compound, space group, system, expt., method, remark, net magnetic moment μ [μB/atom]
VRuIr2O8, Immm, -, -, DFT-LDA, -, 0.05
YMn2Ga2C, P4/mmm, -, -, SCAN+rVV10, -, 0.89
MoSe2, Pa-3, -, -, AM05, -, 0.59
GdVO4, P4/nbm, under uniaxial strain of -3% in the [110] direction, -, PBEsol+U, -, 1.17
CrGeS2, R-3m, -, -, HSE, not the ground state, 0.76
LiBaAgVSe4, I-4, -, -, PBEsol+SOC, -, 0.13
YCo2Sn, Fm-3m, -, -, PBEsol+SOC, -, 0.26
Co2Ni3Ru3, Immm, -, -, GGA-PBEsol, -, 0.37
antiperovskite Mn4N, -, under uniaxial strain of +0.5% in the [001] direction, unstrained Mn4N (Pm-3m): saturation moment per atom = 0.2 μB, r²SCAN, -, 2.81
TiRhAl2, I4/mmm, under an applied pressure of 4.5 GPa, -, HISS, -, 0.29
TaWV2S8, Pmm2, +1.6% biaxial strain in the (010) plane, -, TM, -, 0.17
2H-VTe2, -, -, -, r2SCAN+rVV10, -, 0.33
MnSi4, Im-3m, -, -, PBEsol+SOC, -, 0.19
NiPSe3, C2/m, -, -, r2SCAN+rVV10, not the ground state, 0.40
CrRh2Sn, I4/mmm, under uniaxial strain of -1% in the [110] direction, -, rev-vdW-DF2+SOC, -, 0.00
Gd3ScO, Pm-3m, -1.2% biaxial strain in the (001) plane, -, HISS, not the ground state, 4.96
LaCoNiP2, I-4m2, "+2% biaxial strain in the (001) plane, other dimensions held", -, r²SCAN, -, 0.36
Zr6Ga2FeN3, C2/m, -, -, r2SCAN+rVV10, -, 0.15
TiCo2Ni, Cmmm, -, -, r²SCAN, doubtful, 0.46
Zr5VAu2, P-4m2, -, -, PBEsol+SOC, not the ground state, 0.12
NiPtCl6, R-3, -, -, BLYP, -, 0.25
SrMoF6, P312, -0.8% biaxial strain in the (11-20) plane, -, BLYP, -, 0.25
TiWS2Te2, P-6m2, under uniaxial strain of +1% in the [11-20] direction, -, HSEsol, "doubtful: the cells may be in different spin or electronic states, so their differences needn't come from the stated change", 0.00
RbFeSe2, C2/c, -, -, GAM, -, 0.00
Sr6AlFeO2, Fm-3m, -1% uniaxial strain along [111], -, GGA-PBEsol, -, 0.19
NiCo4, I4/m, -, -, BEEF-vdW, -, 1.44
MnIr8, I4/mmm, -, -, GGA-PBEsol, -, 0.13
InGeCrF6, P3, under uniaxial strain of -1.5% in the [11-20] direction, -, DFT-LDA, -, 0.33
ZrVBr6, P-31m, under an applied pressure of 3 GPa, -, PBEsol+SOC, -, 0.00
hcp Co, P63/mmc, -, "saturation moment per atom = 1.71 μB (hexagonal, low temperature)", GGA-PBEsol, -, 1.58
wolframite NiWO4, -, -0.75% equibiaxial strain in (010), -, HSE, not the ground state, 0.33
Co3Ga2Ge, Cmmm, strained +2.4% in shear between [100] and [001], -, GGA-PBEsol, -, 0.24